Computed values

ωB97X-D3(BJ) predicts that gaseous CrO2(OH)(OiPr) (name: hydroxo(isopropoxo)dioxochromium) has a shortest Cr–O bond length (central atom to ligand) of 1.544 Å, a longest Cr–O distance from the central atom to a ligand of 1.755 Å, a smallest ∠(O–Cr–O) of 108 degrees and a largest angle subtended at Cr by two O atoms of 112 degrees.